crystal  space group  theory  result
PtCu₂In  P4/mmm  SCAN  formation energy -0.25 eV per atom
BaZnGe  P63/mmc  OFR2  density of states within about 0.2 eV of the Fermi level 0.232 states/eV per atom